Simulation summary

| Crystal | Space group | Case | Functional | Result |
|---|---|---|---|---|
| triclinic CuAgZnSiSTe3 | P1, triclinic | (001) biaxial strain, ε = -0.8% | hybrid DFT (HSE06) | lattice constant a 5.820 Å; length of lattice vector b 5.862 Å; c lattice constant 7.267 Å; mass density 5.456 g/cm^3; mean distance to the closest neighbouring atom 2.401 Å; shortest Ag–neighbor distance in the first coordination shell 2.520 Å |
| tetragonal CaIn4Zn2 | I4/mmm, tetragonal | - | N12 | formation energy from the elements -0.09 eV atom⁻¹ |
| tetragonal CsAgHgSe2 | I-4m2, tetragonal | - | HSE03+SOC | volume per atom 29.8 Å³/atom |
| Ag2ZnGeTe4 | I-42m | - | DFT (PBEsol) | lowest optical-branch frequency at the BZ center (negative for an imaginary mode) 33.59 cm-1; mean κ_lat (T = 300 K) 2.039 W/m·K; phonon thermal conductivity κph in the plane normal to c at 300 K 2.176 W/m·K; phonon thermal conductivity along the c-axis at 300 K 1.764 W/m·K; isotopically pure lattice thermal conductivity κ_pure at 300 K, averaged over x, y and z 2.057 W/m·K |